{"compound": "CH3CH2I* → C2H5* + I* on Rh(111) with 1.3 hfac ligands per nm² preadsorbed", "system": "1.57 nm² cell, hfac: hexafluoroacetylacetonate", "method": "harmonic transition-state theory on r²SCAN+rVV10//rev-vdW-DF2", "remark": "the same calculation in rev-vdW-DF2 missed its lab check on clean surfaces' barriers; any barrier to entering the layer is left out; the slab's lower magnetic state isn't used; further bonds break past the saddle", "log10(s_r) at 300 °C, with s_r the reactive sticking coefficient without blocking by the layer": 0.0}
{"compound": "reaction Mo((CH3)3CN)2(N(CH3)2)2* → Mo((CH3)3CN)2(N(CH3)2)* + N(CH3)2* on Mo(321) precovered with 7.8 O per nm²", "system": "lateral cell area: 1.67 nm²", "method": "harmonic transition-state theory on optB88-vdW//rev-vdW-DF2", "remark": "the same calculation in rev-vdW-DF2 missed its lab check on clean surfaces' barriers; the layer rearranges into a higher form than its reference, and a lower one may exist; may be too fast, as any rise to the separated fragments isn't counted", "log10(s_r) at 300 °C, with s_r the reactive sticking coefficient without blocking by the layer": 0.0}
{"compound": "reaction Ru(cymene)(tmm)* → Ru(tmm)* + cymene* on Ru(0001) precovered with 5.0 H per nm²", "system": "1.59 nm² cell, cymene: p-cymene, tmm: trimethylenemethane", "method": "harmonic transition-state theory on RPBE//rev-vdW-DF2", "remark": "the search may have missed a lower arrangement of the layer; any barrier to entering the layer is left out; the saddle is mainly another motion than the bond's breaking; may be too fast, as any rise to the separated fragments isn't counted", "log10(s_r) at 300 °C, with s_r the reactive sticking coefficient without blocking by the layer": -22.8}
{"compound": "reaction Ir(MeCp)(cod)* → Ir(cyclo[CCH2CH2CHCHCH2CH2CH])(MeCp)* + H* on Ir(211) precovered with 5.5 H per nm²", "system": "1.82 nm² cell, cod: 1,5-cyclooctadiene", "method": "harmonic transition-state theory on rev-vdW-DF2", "remark": "this method missed its lab check on clean surfaces' barriers; the barrier may be far too high, as the path may not begin at the reactant's lowest pose; any barrier to entering the layer is left out; may be too fast, as any rise to the separated fragments isn't counted", "log10(s_r) at 300 °C, with s_r the reactive sticking coefficient without blocking by the layer": 0.0}